bare RuAl(110), surface Ru atom (bonded to 6 Al and 4 Ru, and to F and B of the adsorbate; 0.1 Å above the adsorbate-free surface's top heavy atom; one of 2 alike) beside intact adsorbed BF3, coverage 1.00 per nm² | RPBE ΔSCF on r2SCAN+rVV10 geometries (remark: its lab check passed, but had no case like this) | core-level Ru 3d5/2 binding-energy shift (relative to the substrate's own line): 0.01 eV